Computed values

Y2ScCu3 (P4/mmm, #123) was studied in r²SCAN+SOC, where its near-Fermi-level density of states (DOS, window half-width ≈ 0.2 eV) equals 0.573 states/eV per atom.

Within DFT-LDA, BaPdSn (P63/mmc, #194) is found to have a near-Fermi-level density of states (DOS, window half-width ≈ 0.2 eV) of 1.010 states/eV per atom.

Within DFT (r2SCAN), Pd2InAl (P63/mmc) is found to have a near-Fermi-level density of states (DOS, window half-width ≈ 0.2 eV) of 0.298 states/eV per atom and a total energy with respect to the P4/mmm structure of 51.07 meV per atom.

Within SOGGA, Rb2PdF5 (P4/mmm, #123) (at 7.5 GPa) is found to have a near-Fermi-level density of states (DOS, window half-width ≈ 0.2 eV) of 0.062 states/eV per atom.

Within DFT (PBEsol), Rh3Ag2Sb (P-3m1, #164) (ε_biax = +2.4% in the (0001) plane, all other strains zero) is found to have a near-Fermi-level density of states (DOS, window half-width ≈ 0.2 eV) of 0.943 states/eV per atom, an E(ε) − E(0) of 23.01 meV per atom and an avg. in-plane stress (+ = tension) of 9.239 GPa.

Zr5Si (R32, #155) was studied in DFT-LDA, where its near-Fermi-level density of states (DOS, window half-width ≈ 0.2 eV) equals 1.010 states/eV per atom.

ZrMo2SiC4 (P3m1, #156) (ε_biax = -1% in the (10-10) plane) was studied in DFT-LDA, where its near-Fermi-level density of states (DOS, window half-width ≈ 0.2 eV) equals 0.346 states/eV per atom.

CaRhCoP2 (I-4m2, #119) (shear strain of +3% between the [110] and [001] directions) was studied in DFT (PBEsol), where its near-Fermi-level density of states (DOS, window half-width ≈ 0.2 eV) equals 0.626 states/eV per atom, its spin polarization near EF equals 12.85 %, its maximum local spin moment equals 0.449 μ_B, its E(ε) − E(0) equals 3.657 meV per atom and its shear stress equals 2.703 GPa.